Within r2SCAN meta-GGA, an O vacancy near the amorphous Al$_2$O$_3$/β-Ga$_2$O$_3$($\bar{2}$01) interface (6.0 Å into the β-Ga2O3 from interface 1, at a site bonded to 4 Ga) (remark: one site in one model; a metastable level in HSE06; the same calculation in HSE06 missed its lab check) is found to have a transition level above valence band of β-Ga2O3 (+2/+1) of 2.59 eV and a transition level above valence band of β-Ga2O3 (+1/0) of 1.98 eV.

Within HISS, an O vacancy near the amorphous SiO$_2$/β-Ga$_2$O$_3$($\bar{2}$01) interface (3.1 Å into the amorphous SiO2 from interface 2, at a site bonded to 2 Si) (remark: one site in one model; a metastable level in HSE06; not converged with the cell's size; the same calculation in HSE06 missed its lab check) is found to have a transition level above valence band of β-Ga2O3 (+1/0) of 2.19 eV.